DFT results

## La3YO6 (P3m1), +1% biaxial strain in the (0001) plane
DFT (PBE) results
strain component in the direction normal to (0001): -1.142 %

## ordered W0.5Mo0.5S2 (P-6m2), under biaxial strain of +2% in the (0001) plane
PBE+D3(BJ) results
strain component in the direction normal to (0001): -0.649 %

## TiO2 (P3121), -2% biaxial strain in the (0001) plane
DFT (PBEsol) results
strain component in the direction normal to (0001): -1.605 %

## La2TiFeO6 (R-3), under biaxial strain of -1% in the (0001) plane
DFT (PBEsol) results
strain component in the direction normal to (0001): 1.085 %

## ordered CuGa0.5Al0.5O2 (P-3m1), under biaxial strain of +3% in the (0001) plane
DFT (PBE) results
strain component in the direction normal to (0001): -1.115 %

## CaPb2 (P63/mmc), under biaxial strain of -1% in the (0001) plane
DFT (r2SCAN) results
strain component in the direction normal to (0001): 0.646 %

## Si2CGe (P3m1), under biaxial strain of +1% in the (0001) plane
DFT (PBEsol) results
strain component in the direction normal to (0001): -0.601 %

## hexagonal La2O3, under biaxial strain of -3% in the (0001) plane
DFT (PBEsol) results
strain component in the direction normal to (0001): 3.868 %